Crystal & Space group & Case & Method & Remark & Result \\
\hline
GaAs, doped with 10^16.6 cm⁻³ Zn, grown at 500 °C with anion share 1 & - & - & r2SCAN & in holes, at the solubility limit & common logarithm of the doping limit per cubic centimetre 19.65 \\
intermetallic Ca₂ErCu₃ & P3m1, #156 & - & r2SCAN, for its lowest face & - & surface energy 0.36 J m-2; work function 2.90 eV \\
orthorhombic perovskite PaNaO₃ (001) & - & another termination & r2SCAN+rVV10 & may be polar & specific surface energy 1.69 J m-2 \\
NaErMgCl6 & C2 & element: Na, temperature: 600, vacancies: 2 & PET-OMat corrected by r2SCAN+rVV10, by classical dynamics & an upper limit & base-10 logarithm of the sodium tracer diffusivity D* (or its upper bound) at 600 K and 2% vacancies on the Na sublattice, by MD using a DFT-corrected machine-learning potential -7.97 cm²/s; log Na-ion conductivity (or upper bound) at 600 K with 2% Na vacancies -3.86 log₁₀ of S/cm \\
ScGeO₂N & C2/m, #12 & - & DFT-HSE06 & - & calculated E_g (direct) 3.30 eV; crystallographic density D_x 4.68 g/cc; signed distance to the hull of all other phases (positive above) 130 meV/atom \\
rocksalt SnSe & Fm3̄m, #225 & - & r2SCAN+rVV10 & - & magnetic moment 0.00 Bohr magnetons per atom \\
Tl₂Zn₃S₄ (thallium zinc sulfide) & C222, #21 & - & DFT-HSE06 & - & calculated E_g (direct) 2.44 eV; crystallographic density D_x 5.78 g/cc; signed distance to the hull of all other phases (positive above) 113 meV/atom \\
PbInF7 & P21/c & - & r2SCAN+rVV10 & or more & hole effective mass in the heaviest direction 50 m₀ \\